DFT results

## FePtGe₂ (space group No. 31)
DFT (r2SCAN) results
maximum local magnetic moment: 2.48 Bohr magnetons
μ_0M_s: 0.00 T
magnitude of the spin polarisation P at the Fermi energy: 0.0 %
magnetic energy difference ΔE = E_other − EFM (lowest-energy other order): -51.4 meV per magnetic atom

## Sr₂CrRuO₆ (space group No. 164)
DFT (r2SCAN) results
maximum local magnetic moment: 2.06 Bohr magnetons
μ_0M_s: 0.00 T